Task: estimate the optB88-vdW//rev-vdW-DF2 result for the reaction Ru(C2H5)Cp(CO)2* → Ru(C2H5)(CO)2* + (Cp)* on Ru(0001) precovered with 7.5 NH per nm² (simulation cell of 1.59 nm² in the surface plane) (remark: the same calculation in rev-vdW-DF2 missed its lab check on clean surfaces' barriers; the clean surface's value is doubtful; it binds differently on the clean surface).
Answer: difference in gas-referenced transition-state energy between the covered and clean surfaces (covered − clean) 2.00 eV

Q: What does RPBE//rev-vdW-DF2 give for the reaction NH3* → NH2* + H* on Mo(110) precovered with 1.7 (CH3)3CN per nm² (1.75 nm² cell) (remark: the clean surface's cell may differ in width)?
A: The difference in gas-referenced transition-state energy between the covered and clean surfaces (covered − clean) is 0.01 eV.